Formula	Symmetry	Method	Density [g/cm³]	Energy above competing phases [meV/atom]	Cohesive energy [eV/atom]	States at Fermi level [per eV per atom]
Ti3B2S2	P-6m2	PBE	4.54	26	6.21	0.17